{"formula": "isolated slab with 6 metal-atom layers built from bulk ferroelectric Pca21 ZrO2 in the (111) orientation", "case": "polar axis c, with 1 × (OH⁻ added on the positive face and H⁺ added on the negative face), doped with 2 Gd for Zr and 1 O vacancy per 46 Å² cell, dopants in the outermost cation layer at the polarization's positive face", "xc": "LDA on r2SCAN+rVV10 geometries", "remark": "not checked against measurements; includes a lasting rearrangement of the host", "dopant solution energy (bixbyite Gd2O3 consumed, monoclinic ZrO2 formed) [eV per Gd]": -0.927}